DFT results

We ran r2SCAN+rVV10 on Nb substituting for Ti at the 180° domain wall on (100) in tetragonal PbTiO3 (coherently strained on SrTiO3, defect in the +1 charge state at (0.5, 0.5, 0.5) of the non-polar reference cell, areal defect density on the wall 1/65 Å⁻²) and found that its shortest niobium bond at the most stable domain-wall position is 1.87 Å, its q_Bader(Nb) at the most stable domain-wall site is 2.84 e, its shortest niobium bond in the energetically preferred domain is 1.84 Å and its Bader partial charge of the niobium atom in its preferred domain is 2.83 e.